Computed values

| Compound | Space group | Functional | DOS within ~0.4 eV of E$_F$ [states/eV per atom] |
|---|---|---|---|
| Ca2 In1 Pd2 | C2/c, #15 | r²SCAN+SOC | 0.398 |